First-principles data

| crystal | symmetry | case | theory | remark | result |
|---|---|---|---|---|---|
| cubic HfN (hafnium mononitride) | No. 225 | vacancy-assisted vanadium migration, at a Hf lattice site with a paired Hf vacancy, rich limits bounded by the pure elements or by spontaneously forming vacancies, no competing compounds included | r²SCAN | this method missed its lab check; diffusion in real samples may be far faster | Hf-rich activation energy for diffusion via equilibrium vacancies 4.89 eV; N-rich activation energy for diffusion via equilibrium vacancies 4.01 eV |
| Mo | Im-3m | Os migration by the vacancy mechanism, on Mo's site, paired with a vacancy of Mo | optB86b-vdW on r²SCAN geometries | the same calculation in r2SCAN missed its lab check on differences between solutes | activation energy for diffusion including vacancy formation, thermal equilibrium vacancies 3.70 eV; diffusion activation energy at constant vacancy concentration 0.80 eV |